Computed values

compound & space group & case & method & remark & result \\
\hline
SrCrNiP$_{2}$ & I$\bar{4}$m2, no. 119 & Ti$_{Cr}$, 1 in 5 & DFT (PBEsol) & - & DOS near E$_{F}$ (about ±0.4 eV) 0.569 states/eV per atom; near-E$_{F}$ spin polarization -9.24 %; cell spin magnetic moment 4.401 Bohr magnetons; maximum spin magnetic moment on a single atom 1.003 Bohr magnetons \\
Pt$_{2}$CoNi$_{4}$Al$_{7}$ & Pm, no. 6 & - & TPSS & - & total magnetic moment per atom 0.05 Bohr magnetons per atom \\
B2 TiCo & Pm-3m & Sc substituting for Ti, 1 in 16 & PBEsol+DMFT & - & largest persistent d-electron local moment in the paramagnet 0.504 Bohr magnetons; maximum short-time (τ = 0) d-shell moment 1.626 Bohr magnetons \\
Ti$_{4}$AuSbN$_{2}$ & P$\bar{6}$m2, no. 187 & Pb$_{Sb}$, 1 in 4 & DFT (LDA) & doubtful: it includes the strain energy of another functional's geometry & substitution energy 0.44 eV \\
SrAu10Zn2 & P-1 & neutral Zn-on-Au antisite (site 2 of 6), 26-atom cell & BEEF-vdW & - & DOS near E$_{F}$ (about ±0.4 eV) 0.283 states/eV per atom \\
Sr$_{2}$YAsO$_{6}$ & R$\bar{3}$, no. 148 & neutral Li$_{i}$, 30-atom cell, from the pure elements & SevenNet-0 (machine-learned potential) & - & formation enthalpy 1.16 eV \\
TiMo$_{3}$Se$_{4}$Te$_{4}$ & P3m1, no. 156 & neutral Te$_{Se}$ (site 4 of 4), 36-atom cell, from the pure elements & DFT (PBEsol) & doubtful: it includes the strain energy of another functional's geometry & formation enthalpy 0.59 eV \\
TaNi$_{2}$Zn & P4/mmm, no. 123 & - & DFT (PBEsol) & - & atomic volume 12.7 Å^3/atom \\